At the HSE06 hybrid DFT level, V_Ge near the SiO2/Si0.75Ge0.25(110) interface with Si0.75Ge0.25 coherently strained to Si (4.8 Å into the Si0.75Ge0.25 from interface 1, site bonded to 1 Ge + 3 Si, EF at the Si0.75Ge0.25 VBM, vs. Ge) (remark: one site in one model; a nearby site is lower; a lower state of another sort isn't counted; not checked against measurements) shows a formation energy (charge 0) of 3.44 eV.
At the optB88-vdW//rev-vdW-DF2 level, Ni(CH3CH(CH2)CH3)(tmeda)Cl adsorbed on Al-terminated NiAl(100) (tmeda: tetramethylethylenediamine) (remark: the same calculation in rev-vdW-DF2 missed its lab check; some starts fell apart, so it may be short-lived) shows a formation energy (against Ni(s), CH4(g), NH3(g), HCl(g) and H2(g)) of 5.96 eV.
At the HSE06 hybrid DFT level, a near-interface hydrogen interstitial in HfO2/SiO2/strained Si0.75Ge0.25(001) (lattice-matched in plane to Si) (0.3 Å into the amorphous SiO2 from interface 4, the lower (001) face of Si0.75Ge0.25 against SiO2, bonded to 1 O at charge +1, bonded to 1 Si at charge -1, Fermi level at the VBM of Si0.75Ge0.25, against H2 molecules) (remark: one site in one model; its rebonding leaves an atom further out short of a bond; not checked against measurements) shows a formation energy (charge 0) of 1.19 eV.
At the rev-vdW-DF2 level, cyclic CH2CH2CH2CH2CH2CH adsorbed on the Ir(100) surface (remark: this method missed its lab check) shows a formation energy (against CH4(g) and H2(g)) of 3.39 eV.